DFT results

GGA-PBEsol gives an In_{Sn} center in orthorhombic ZnSnPSb (I2₁2₁2₁, orthorhombic) (on 1 of 8 sublattice sites) a substitution energy of -0.1 eV.